HfZrPtTe₄S₂ [Cm]
functional: vdW-DF-cx
remark: doubtful: it includes the strain energy of another functional's geometry
energy of mixing from HfZrPtS6 and HfZrPtTe6 in the Cm structure: 103.1 meV/atom